Computed values

BN in F-43m, vanadium (V, which isn't a vacancy) on B's site, charge -1, spin 3/2, about C3v symmetry, nucleus: N with 4 B at 1.53 to 1.57 Å, 4.03 Å from the atom with the most spin, mean of 3 alike by r²SCAN on HSE06 geometries → ¹⁴N NQCC -0.49 MHz, atomic spin population (Voronoi partitioning) 0.009 electrons